DFT results

compound	space group	case	theory	remark	E_form [eV/atom]	measured
AuAg3Sb4Te4	Cm	-	PET-OMat-S (machine-learned potential)	-	0.0	-
Cs2KInCl6	Fm-3m	-	PBEsol	-	-1.8	-
Sn4Ni2Co	C2/m	-	r2SCAN+rVV10	doubtful: it includes the strain energy of another functional's geometry	-0.1	-
Sc4SiGe3O14	R-3m	-	OFR2	doubtful: it includes the strain energy of another functional's geometry	-2.8	-
Si2AsNO	P21	-	SevenNet-0 (machine-learned potential)	-	-1.0	-
keatite (SiO2)	-	-	SevenNet-l3i5+D3(BJ) (machine-learned potential)	doubtful: it relaxed to a cell whose proportions differ from the given one's by over 8%	-2.8	SiO2 (phase not stated): formation enthalpy = -217.7 kcal/mol, or -3.147 eV/atom (298 K, crystalline)
Bi4Mg4Na2KCs	I4mm	-	PET-MAD-S 1.6+D3(BJ) (machine-learned potential)	-	-0.6	-
Zr3Sc3Sn2	Fmmm	-	rMS-RPBEl	-	-0.4	-
La5Ag4Al	P4/mmm	-	PET-OMat-S (machine-learned potential)	-	-0.3	-
SnZr2HfO8	P-42m	-	r²SCAN	-	-3.3	-
Ca2AlBiO6	P21/c	-	TM	doubtful: it includes the strain energy of another functional's geometry	-2.4	-
Zn2Au3Sr	P6/mmm	-	AM05	-	-0.4	-
CdZn3Y2Mg	Cm	-	r²SCAN	-	-0.3	-
W4Fe6V6ZrHf7	R3m	-	r²SCAN	-	-0.1	-
Rh4Mg8Ca	I4/mmm	-	LDA	-	-0.4	-
Ga2La5	Ibam	-	PBEsol	-	-0.3	-
Bi2S2Te	R3m	two-dimensional structure, 1 layer	rev-vdW-DF2	-	-0.3	-
Cu2SiTe3	Cc	-	PET-OMAD-S (machine-learned potential)	-	0.0	-
Sn2ZrHfS8	C2/m	-	PET-MAD-S 1.6+D3(BJ) (machine-learned potential)	-	-1.2	-
Li2PdI6	P-31m	-	rev-vdW-DF2	-	-0.9	-
SnHfO4	I41/amd	-	mBEEF	doubtful: it includes the strain energy of another functional's geometry	-2.5	-
Sr3PdCu	P21/m	-	r2SCAN+rVV10	-	-0.2	-
AlLuF6	Fm-3m	-	PBEsol+D3(BJ)	-	-4.0	-
Pd5Zr3	P4/mmm	-	r2SCAN-L	doubtful: it includes the strain energy of another functional's geometry	-0.7	-